formula	case	theory	remark	ΔE_vac (P+ surface minus P− surface) [eV]
substrate-free Hf0.5Zr0.5O2 film with a thickness of 6 cation layers, cut parallel to the (001) plane of the polar Pca21 crystal	polar axis c, Hf and Zr in alternate planes, 1×2 cell, with 1 × (F⁻ added on the positive face and O replaced by F on the negative face) per 53 Å² cell	r2SCAN on r2SCAN+rVV10 geometries	not checked against measurements	0.39